At the LAK level, WTiO<sub>4</sub> [P2<sub>1</sub>/c, monoclinic] shows an average DOS within approximately ±0.4 eV of the Fermi level of 0.506 states/eV per atom. According to BLYP, W<sub>2</sub>S<sub>3</sub>Se [P-6m2, hexagonal] (P-6m2 order with 15% unlike pairs) (remark: doubtful: it includes the strain energy of another functional's geometry) has an energy relative to the P-3m1 ordering with 20% unlike pairs of -0.118 meV atom⁻¹. According to PET-MAD-S 1.6 (machine-learned potential), TiIrSi<sub>2</sub> [P2<sub>1</sub>/m, monoclinic] (+2% biaxial strain in the (001) plane) has an energy relative to the unstrained structure of 7.255 meV atom⁻¹ and a mean in-plane stress (negative in compression) of 4.087 GPa. At the DFT-PBE level, Al<sub>5</sub>PAs<sub>4</sub> [I-4, tetragonal] (-4.5% biaxial strain in the (001) plane) shows an energy relative to the unstrained structure of 35.95 meV atom⁻¹ and a mean in-plane stress (negative in compression) of -5.839 GPa. According to DFT-PBEsol, spinel MgRh<sub>2</sub>O<sub>4</sub> has a formation enthalpy of -1.32 eV per atom. According to DFT (LDA), CdMg<sub>4</sub>O<sub>5</sub> [I-4m2, tetragonal] (-1.6% biaxial strain in the (001) plane) has an effective mass of electrons of 0.34 m0. At the DFT-PBE level, Na<sub>3</sub>ScF<sub>2</sub>Cl<sub>4</sub> [I4/mmm, tetragonal] (on the lattice of Na3ScF2Br4) (remark: doubtful) shows an effective mass of electrons of 4.89 m0. In the lab, AlP (F-43m) shows a band gap of 2.42 eV (cubic). According to LDA (VWN), cubic AlP has a theoretical band gap of 1.47 eV.